formula & symmetry & functional & result \\
\hline
niobium(II) oxide (NbO) & Pm-3m, no. 221 & DFT-PBEsol & N(E) within ~0.2 eV of EF 0.378 states/eV per atom; direction-averaged ωp 5.574 eV; bulk resistivity × MFP, directional mean 9.998 10⁻¹⁶ Ω m² \\
W3Cu2 & I4/mmm, no. 139 & DFT (LDA) & N(E) within ~0.2 eV of EF 0.718 states/eV per atom \\
Cu2VTeS3 & Cm, no. 8 & mBEEF & N(E) within ~0.2 eV of EF 0.551 states/eV per atom \\
BaCdAg2Zn & F222, no. 22 & r²SCAN+SOC & N(E) within ~0.2 eV of EF 0.476 states/eV per atom \\